Simulation summary

With r²SCAN, we obtain for Ag2CsF7 (space group #15) an energy required to liberate one F2 molecule of 1.29 eV per molecule and a mass of F2 liberated in step 1 per unit mass of starting material of 2.0 %. With r²SCAN+U, we obtain for ZrFeF6 (space group #71) (remark: the crystal is unstable) an energy required to liberate one F2 molecule of 7.44 eV per molecule. With r²SCAN, we obtain for PbSbF9 (space group C2/c) an energy required to liberate one F2 molecule of 1.53 eV per molecule and a mass of F2 liberated in step 1 per unit mass of starting material of 7.6 %. Calculations on BiLiF6 (space group #148) with r²SCAN yield an energy required to liberate one F2 molecule of 2.05 eV per molecule and a mass of F2 liberated in step 1 per unit mass of starting material of 11.5 %. Calculations on AlPbF7 (space group #67) with r²SCAN+rVV10 (remark: the crystal is unstable) yield an energy required to liberate one F2 molecule of 1.62 eV per molecule. Calculations on AgF2 (space group #64) with r²SCAN yield an energy required to liberate one F2 molecule of 3.25 eV per molecule and a mass of F2 liberated in step 1 per unit mass of starting material of 8.7 %.